DFT results

Task: estimate the HSE06 result for 3R-Ta2CS2 [R-3m] (r2SCAN structure) (remark: without dispersion, so weakly bound layers or chains may lie too far apart).
Answer: G/A (ballistic) across (0001) 0.0811 ×10¹⁵ S/m², G/A (ballistic) across (10-10) 0.479 ×10¹⁵ S/m², G/A (ballistic) across (11-20) 0.483 ×10¹⁵ S/m² and G/A (ballistic) across (10-11) 0.478 ×10¹⁵ S/m²

Q: What does r²SCAN+rVV10//rev-vdW-DF2 give for the reaction Al(Me-amd)(CH3)2* → Al(Me-amd)(CH3)* + CH3* on Ru(0001) (Me-amd: N,N'-dimethylacetamidinate) (remark: this method puts whole depositions too far uphill; a bond is so stretched that an adsorbate may be little more than its pieces)?
A: The surface reaction energy ΔE, each adsorbate in its own cell is -0.49 eV.

Task: estimate the r²SCAN ΔSCF on r²SCAN+rVV10 geometries result for a C atom (in a molecule with no bond to the surface; bonded to H, 2 C and Ru; one of 5 alike) of intact adsorbed (2,4-dimethylpentadienyl)(ethylcyclopentadienyl)ruthenium on α-cristobalite SiO2(101) surface with 4.9 single silanol groups per nm² (0.61 nm⁻² coverage) (remark: not checked against measurements).
Answer: core-level C 1s binding-energy shift (relative to C bonded to H, 2 C and Ru in gaseous Ru(EtCp)(dmpd), 1.43, 1.43 and 2.19 Å from its heavy neighbours) 0.37 eV, initial-state part of the C 1s shift (relative to C bonded to H, 2 C and Ru in gaseous Ru(EtCp)(dmpd), 1.43, 1.43 and 2.19 Å from its heavy neighbours) 0.89 eV and final-state (screening) part of the C 1s shift (relative to C bonded to H, 2 C and Ru in gaseous Ru(EtCp)(dmpd), 1.43, 1.43 and 2.19 Å from its heavy neighbours) -0.52 eV

Q: What does optB88-vdW//rev-vdW-DF2 give for the reaction Mo(Cp)* + H* → Mo* + CpH* on Mo/Si-terminated tetragonal MoSi2(110) (remark: the same calculation in rev-vdW-DF2 missed its lab check; the saddle has no imaginary mode on a rigid slab; the saddle is only one stage's, and another may be higher; DFT didn't follow the whole path)?
A: The energy barrier measured from the isolated adsorbed reactants is 2.12 eV.

Task: estimate the transition-state theory on rev-vdW-DF2//r²SCAN+rVV10 result for the reaction MoCl5 → MoCl4* + Cl* at a full inhibitor layer of acetic acid (bound by AcOH → C2H3O2* + ½ H2; 7.2 per nm²) on bare Pt(111) surface (in-plane cell area 1.67 nm², pressure of the gas 10 Pa) (remark: not checked against measurements; a surface atom is drawn up, over an unknown barrier; an inhibitor lifts off the surface, over an unknown barrier; an unconfirmed saddle; each molecule is taken to wait as the bound ion; includes a rearrangement of the surface; the adsorbed precursor is ionized, so this holds only at about one per cell; the inhibitors move aside, over an unknown barrier; with estimated vibrations).
Answer: Arrhenius activation energy of the reaction from the adsorbed state at 400 °C 2.28 eV, log10(k/s⁻¹) from the adsorbed state at 400 °C -5.2 and log10 of the forward rate per site in s⁻¹ at 400 °C, ignoring the reverse reaction -10.2

Q: What does ωB97M-V//r²SCAN+rVV10 give for the reaction Ga(CH3)3(g) → Ga(CH3)2* + CH3* (dissociative adsorption; Ga(CH3)2 goes to the P atom and CH3 to the In atom) at the two atoms of one dimer (bare In and bare P) on adsorbate-free InP(001) in the 2×4 mixed-dimer structure (2.77 nm² surface cell) (remark: not checked against measurements)?
A: The adsorption energy prior to reaction, negative for binding is -0.85 eV and the E(product) − E(separated reactants) is -1.18 eV.

Task: estimate the B2GP-PLYP-D3(BJ)//ωB97X-D3(BJ) result for the gas-phase dissociative ionization e⁻ + FeCl2(CO)4 → FeCl(CO)4⁺ + Cl + 2 e⁻ (remark: not checked against measurements; a ground state's spin is unsure).
Answer: 0 K thermochemical limit for the reaction 10.63 eV

Task: estimate the r2SCAN result for a Ga atom (with a share of the trapped electrons; neighbours O at 1.89, 1.89 and 1.91 Å; nearest metal Zn at 2.40 Å; 2.42 Å from the defect) at an O vacancy holding one H (charge -1; as H on metal; the missing O was bonded to 2 Ga and 2 Zn; nearest metals Zn at 2.0 Å, Ga at 2.0 Å, Zn at 2.0 Å, Ga at 2.4 Å and Zn at 3.3 Å) in amorphous InGaZnO4 (remark: not checked against measurements; a learned potential made the glass; metals trap two of the electrons, and in HSE06 such forms are almost never as stable as charge +1; without the cell's charged background, about 0.2 eV higher per unit of positive charge; with the core hole its sign may differ).
Answer: initial-state Ga 1s core-level binding energy shift relative to the Ga average in the defect-free film -0.08 eV and initial-state chemical shift of the Ga 1s XPS binding energy from the same atom's defect-free value -0.22 eV

Task: estimate the r²SCAN with HSE06 band edges result for Ta on Al's site in α-Al2O3 [R-3c].
Answer: ZPL position for hole capture by a center of charge +1 4.52 eV, reorganization energy for hole capture by the q = +1 defect 1.10 eV, mean phonon energy of the q → q + 1 hole-capture transition with q = +1 92 meV, lower limit on the Huang–Rhys factor for hole capture by a center of charge +1 11.9, classical barrier ΔEb for non-radiative hole capture in the +1 charge state 2.67 eV and emission linewidth at 300 K for hole capture by the +1 charge state 0.77 eV

Task: estimate the r²SCAN + spin-orbit coupling + Boltzmann transport with a constant mean free path result for Al5Br2La4 [Cmmm] (r2SCAN cell and atomic positions, with b > a > c) (remark: the same calculation in r2SCAN missed its lab check; so anisotropic that a polycrystal's value can lie far from the mean).
Answer: weak-field ordinary Hall coefficient at 295 K with the magnetic field along the a axis -8.36 ×10⁻¹⁰ m³/C, 295 K ordinary Hall coeff. (low field, B along b, − for electrons, + for holes) -7.43 ×10⁻¹⁰ m³/C, low-field ordinary RH (295 K, H ∥ c) -7.44 ×10⁻¹⁰ m³/C and ordinary ⟨RH⟩ (295 K, B → 0, orientation average) -7.74 ×10⁻¹⁰ m³/C

Task: estimate the r²SCAN+rVV10//rev-vdW-DF2 result for dissociation of adsorbed CHOH into adsorbed COH and an adsorbed H atom on Ni-terminated δ-Ni2Si(100) (axes b < a < c) (remark: the same calculation in rev-vdW-DF2 missed its lab check).
Answer: activation energy from the adsorbed reactant 0.61 eV

Task: estimate the PBEsol ΔSCF on r²SCAN+rVV10 geometries result for a C atom (in C2F3O2; bonded to 2 O and C) of the adsorbed product of the step OH* + CF3COOH → O2CCF3* + H2O on hydroxylated MgO(111), with 13.1 bridging OH per nm² (coverage 1.09 per nm²) (remark: not checked against measurements; the product may have lower forms; less sure, as electrons probably drifted into a level that the hole pulls down).
Answer: C 1s core-electron binding energy shift (ΔCEBE) relative to C bound to 2 O and C in an isolated CF3COOH molecule -4.51 eV

Q: What does r²SCAN+rVV10 give for a free-standing (010) film of 6 cation layers cut from polar orthorhombic (Pca21) HfO2 (polar axis c, with 3 H2O taken up on each face per 26 Å² cell) (remark: not checked against measurements)?
A: The total energy referenced to the bulk monoclinic (P21/c) crystal and isolated H2O molecules at T = 0 K is -106.5 meV per cation and the energy of the parent bulk crystal relative to the bulk monoclinic (P21/c) phase is 44.8 meV per cation.

Q: What does ωB97M-V//ωB97X-D3(BJ) give for gaseous RuClBr2⁺ (triplet, cation of: dibromochlororuthenium) (remark: the singlet is spin-contaminated, so the true gap is probably about twice this; a ground state's spin is unsure)?
A: The singlet–triplet electronic energy gap (ES − ET) is 0.33 eV.

Q: What does r²SCAN+rVV10 give for a coherent epitaxial Os film on Pt(110) (remark: this method missed its lab check on wetting; the program warned about an electronic state; the slab's magnetism may be an artefact)?
A: The energy per atom to add ML 2, referenced to strain-free bulk metal is 0.09 eV and the energy per atom to add ML 3, referenced to strain-free bulk metal is 0.24 eV.

Q: What does ωB97M-V/SMD//B3LYP-D4 with no outer waters give for aqueous [Ni(H3SiO4)(H2O)5]⁺ (octahedral, triplet, ligand bound by 1 O, protonated at O ×3; ligand, in any protonation state: silicate)?
A: The energy of the highest occupied molecular orbital is -10.154 eV, the ε_LUMO (orbital may be diffuse) is 0.404 eV, the implicit solvation energy is -352.5 kJ mol⁻¹ and the μ about the COM is 12.05 D.